Crystal; Symmetry; System; Functional; Remark; Result
a-InGaZnO (In:Ga:Zn = 10:1:1); -; 105 O atoms, pristine, quenched model 6; r²SCAN; "not checked against measurements; a learned potential made the glass"; "standard deviation over atoms of the initial-state O 1s shift 0.33 eV; lowest initial-state O 1s binding-energy shift (relative to their mean) -0.77 eV; highest initial-state O 1s binding-energy shift (relative to their mean) 0.90 eV"
neutral aqueous hydrolysis of Ge(OH)3–OGe(OH)3 (a cluster mimicking GeO2) at the Ge–O bond; -; 4 additional explicit water molecules, pure water, associative mechanism; ωB97M-V/C-PCM//B3LYP-D4; "this method missed its lab check; in ωB97M-V/SMD it lies below a neighboring minimum, so is no barrier from that side"; "Gibbs energy of the first transition state relative to the separated reactants (Ge-O forms, 25 °C) 21.6 kJ/mol; Gibbs energy of the second transition state relative to the separated reactants (H transfer, 25 °C) 45.9 kJ/mol; Gibbs energy of the third transition state relative to the separated reactants (H transfer, 25 °C) 40.5 kJ/mol; Gibbs energy of the fourth transition state relative to the separated reactants (Ge-O breaks, 25 °C) 21.5 kJ/mol"
a 3-atom Mn cluster on bare RuO2(110); -; lowest flat-lying form; GGA-PBEsol; the slab's magnetism may be an artefact; "shortest Mn-Mn distance within the cluster 2.49 Å; shortest distance to a surface O atom 1.84 Å; net Bader charge on the cluster 2.54 e; net Hirshfeld spin moment on the cluster 3.2 μB; adhesion energy against the free cluster frozen in this shape (positive if bound) 9.86 eV"
wurtzite GaN; No. 186; B on the Ga site adjacent to Li on the Ga site (BGa–LiGa), overall spin moment 0 μB when the defect charge is 0, 1 μB when it is -1; HSE; "the same atoms are lower as another defect; a lower electronic state was found; one vibration describes it poorly; from an extrapolated curve; such values missed their lab check"; Huang Rhys factor (charge -1, from the geometry of charge 0) 64
complexation reaction [RuO(OH)4] + C2H5NO2 ⇌ [RuO3(C2H5NO2)(H2O)] + H2O in aqueous medium; -; ligand, in any protonation state: glycinate; r2SCAN-D4/SMD//B3LYP-D4 with 12 explicit outer waters; "not checked against measurements, and ωB97M-V/SMD's mean absolute error on binding constants is 2.5 log units; a structure keeps a stray imaginary mode"; log10 of the equilibrium constant at 25 °C 2.8
Si(100)-(2×1), with one OH and one H on each dimer, and every OH on the same side of the row; -; loss peak (mostly the O-H stretch of OH bonded to Si) in the infrared difference spectrum (after less before, reacting groups only, field normal to the surface, 20 cm-1 line width) of the step O-H* + O-MoO2Cl* → (O)2MoO2* + HCl (earlier: MoO2Cl2 binds at O-H and loses Cl as HCl), 1.2 nm² cell; r2SCAN+rVV10; "not checked against measurements; the product may have lower forms"; infrared intensity lost (per cell, as that of one line of the same height) 6.5 km/mol
Au(111) (clean surface); -; ordered monolayer of the phosphonic acid C11H25O4P (R-PO(OH)2 → RPO3H* + ½ H2, R = 11-hydroxyundecyl), grafting density 3.92 molecules/nm², 2 per simulation cell; BEEF-vdW on rev-vdW-DF2 geometries; "not checked against measurements; without the herringbone reconstruction"; "reaction energy per molecule (from the uncoated surface and the gas, negative if favourable) -0.70 eV; work function of the uncoated surface 5.39 eV"
supported Sb_6 cluster on SiC(0001) (4H polytype, one terminal H on every top Si site); -; without surface reaction; GGA-PBEsol; "the same calculation in r2SCAN+rVV10 missed its lab check; the flat form isn't level"; energy of the heaped or upright form less the flat-lying form -1.97 eV